First-principles data

Within LDA, Hf₀.₇₅Zr₀.₂₅O₂:Ga (Pca2₁, 6.25% cation-site substitution, 1.56% of O sites vacant for charge balance) (unstressed, one Hf₂₃Zr₇Ga₂O₆₃ SQS, +P to −P along the lowest unconstrained path located, 32 f.u. switched) (remark: not checked against measurements; the saddle is unconfirmed) is found to have a switching barrier Eb of 25.3 meV per formula unit. wurtzite ZnO with aluminum substituted on 4.17% of cation sites and a compensating cation-vacancy concentration of 2.08% of cation sites (unstressed, one Zn₄₅Al₂O₄₈ SQS, +P to −P along the lowest unconstrained path located, 48 f.u. switched) was studied in HSE06 on r²SCAN+rVV10 geometries (remark: not checked against measurements), where its switching barrier Eb equals 41.4 meV per formula unit. Within LDA, wurtzite Zn₀.₆₇Mg₀.₃₃O with aluminum substituted on 4.17% of cation sites and a compensating cation-vacancy concentration of 2.08% of cation sites (zero external stress, single Zn₂₉Mg₁₆Al₂O₄₈ SQS cell, concerted ferroelectric switching via layered hexagonal geometry) (remark: not checked against measurements) is found to have a switching barrier Eb of 41.2 meV per formula unit and an energy offset of the reversed-polarization state from the starting state, without dopant migration of -1.9 meV per formula unit. Within LDA, La–Gd co-doped polar o-phase Hf₀.₅Zr₀.₅O₂ (Pca2_1) with La on 6.25% and Gd on 6.25% of cation sites, compensated by vacancies on 3.12% of O sites (unstressed, one Hf₁₄Zr₁₄La₂Gd₂O₆₂ SQS, +P to −P along the lowest unconstrained path located, 32 f.u. switched) (remark: not checked against measurements) is found to have a switching barrier Eb of 76.8 meV per formula unit. Within r²SCAN, HfO₂:Sc (Pca2₁, 12.5% cation-site substitution, 3.12% of O sites vacant for charge balance) (biaxially strained (0%) (111) film, single Hf₂₈Sc₄O₆₂ SQS, coherent polarization reversal through the tetragonal structure) (remark: not checked against measurements; the tetragonal structure is distorted) is found to have a switching barrier Eb of 53.1 meV per formula unit, an energy offset of the reversed-polarization state from the starting state, without dopant migration of 23.3 meV per formula unit and a spontaneous polarisation along c, taken as half the switched charge of 42.1 μC/cm2. Ga/Y co-substituted wurtzite AlN with cation-site fractions of 4.17% Ga and 4.17% Y (unstressed, one Al₄₄Ga₂Y₂N₄₈ SQS, +P to −P along the lowest unconstrained path located, 48 f.u. switched) was studied in r²SCAN (remark: not checked against measurements), where its switching barrier Eb equals 82.7 meV per formula unit. Ca/Zr co-substituted wurtzite GaN with cation-site fractions of 8.33% Ca and 8.33% Zr ((0001)-oriented film at 0% epitaxial strain, biaxial, one Ga₄₀Ca₄Zr₄N₄₈ special quasirandom structure, uniform switching through the hexagonal layered (h-BN-type) phase) was studied in r²SCAN+rVV10 (remark: not checked against measurements), where its switching barrier Eb equals 435.0 meV per formula unit, its energy offset of the reversed-polarization state from the starting state, without dopant migration equals 13.3 meV per formula unit and its spontaneous polarisation along c, taken as half the switched charge equals 123.1 μC/cm2. V,N-codoped polar orthorhombic ZrO₂ (Pca2₁) with V on 6.25% of cation sites and N on 3.12% of anion sites (stress-free, one Zr₃₀V₂O₆₂N₂ SQS, homogeneous ferroelectric reversal along the tetragonal-mediated path) was studied in r²SCAN (remark: not checked against measurements), where its switching barrier Eb equals 46.8 meV per formula unit, its energy offset of the reversed-polarization state from the starting state, without dopant migration equals 13.0 meV per formula unit and its spontaneous polarisation along c, taken as half the switched charge equals 46.3 μC/cm2.